Compound, Space group, Method, Remark, "Energy of mixing ΔE_mix (reference states: Ti2HgBr4 and Ti2HgI4, both in space group C2/m) [meV atom⁻¹]"
Ti2HgIBr3, "Cm, no. 8", HSE06, doubtful: it includes the strain energy of another functional's geometry, 6.208